First-principles data

A Ti substitutional on Zr (next to 3 Mg, 3 Sc and 6 Zr) in Mg3ScZr2 (space group C2/m) (1 in every 12 substituted) was studied in r2SCAN meta-GGA, where its lattice constant a equals 19.95 Å, its lattice constant b equals 3.147 Å, its lattice constant c equals 10.11 Å, its mean distance from the doped site to its 12 nearest neighbours equals 3.130 Å and its change in volume per atom equals -0.918 %.
Within SG4, a Hf substitutional on Zr in IrTi3Zr2 (space group R-3m) (1 in every 8 substituted) is found to have a density of states within about 0.4 eV of the Fermi level of 1.149 states/eV per atom.
a (110)-oriented AgInSn2 surface (space group P4/mmm) (d_slab = 11.7 Å) was studied in HSE06 hybrid DFT, where its density of states within about 0.2 eV of the Fermi level equals 0.384 states/eV per atom.
Within HSE06 hybrid DFT, a neutral Br vacancy in Ba2F2BrI (space group P4mm) (24-atom cell) is found to have a calculated widest gap near the Fermi level of 3.976 eV, a calculated gap between filled and empty levels of 0.870 eV, a net spin moment of the cell of 1 μB and a largest spin moment on one atom of 0.019 μB.
Within DFT-LDA, AuMg3Zn8 (space group R3m) is found to have a density of states within about 0.4 eV of the Fermi level of 0.253 states/eV per atom.
a (001)-oriented AgCu4 surface (space group C2/m) (d_slab = 4.1 Å) was studied in GGA-PBEsol, where its density of states within about 0.2 eV of the Fermi level equals 0.298 states/eV per atom.
a (001)-oriented MoO2Rb2S2 surface (space group C2/c) (d_slab = 4.2 Å) was studied in GGA-PBEsol, where its ionization energy equals 5.6 eV.
Mg4Cd3Hg3S2Se8 (space group Pm) was studied in HSE06 hybrid DFT (remark: doubtful: it includes the strain energy of another functional's geometry), where its energy of mixing from Mg2Cd3SSe4 and Mg2Hg3SSe4 in the R3m structure equals 0.577 meV/atom.
Co substituting for Mo in scheelite-type SrMoO4 (space group I41/a) (12.5% Co) was studied in r2SCAN+rVV10 (remark: doubtful: the run may have ended in a false, metastable or unconverged electronic or spin state), where its net spin moment of the cell equals 3 μB and its largest spin moment on one atom equals 1.757 μB.
Within HSE06 hybrid DFT, a slab model of the (11-20) surface of PdSe2Sn (roughly 8 angstroms thick, using the ordered phase's crystallographic axes, outermost tin atoms replaced by germanium) is found to have a work function of 4.8 eV.
Within PET-OMat-S (machine-learned potential), a (110)-oriented GaMnRuTa surface (space group F-43m) (d_slab = 8.5 Å) is found to have a surface energy of 2.0 J/m2.
A Bi substitutional on Se (site 1 of 3) in Pt5S5Se3Te2 (space group P3m1) (1 in every 9 substituted) was studied in rVV10, where its substitution energy equals 0.5 eV.
A neutral Sc vacancy in BiSbSc2 (space group R-3m) (28-atom simulation cell) was studied in r2SCAN meta-GGA, where its mean outward shift of the defect site's first shell of neighbours equals -0.034 Å and its largest shift of a host atom equals 0.068 Å.
Within r2SCAN meta-GGA, a neutral Se vacancy in Sc4SeS3 (space group Cmmm) (32-atom cell) is found to have a density of states within about 0.4 eV of the Fermi level of 0.499 states/eV per atom.
The (100) surface of LaPd2SbP (space group P4/nmm) (4.5 Å film) was studied in r2SCAN+SOC, where its surface energy equals 0.9 J/m2.
Within vdW-DF-C09, a (001)-oriented Ca8N4P surface (space group F-43m) (d_slab = 5.2 Å) is found to have a density of states within about 0.2 eV of the Fermi level of 0.215 states/eV per atom.